Simulation summary

Q: What does DD-RSH-CAM give for Gd incorporated on the C sublattice in Si₂CN₄ [Aea2]?
A: The shortest Gd–N bond length, q = +3 is 2.27 Å, the Δr(Gd) from the lattice site, q = +3 is 2.16 Å, the shortest Gd–N bond length, q = +1 is 2.16 Å, the Δr(Gd) from the lattice site, q = +1 is 1.89 Å, the shortest Gd–N bond length, q = 0 is 1.98 Å and the Δr(Gd) from the lattice site, q = 0 is 1.74 Å.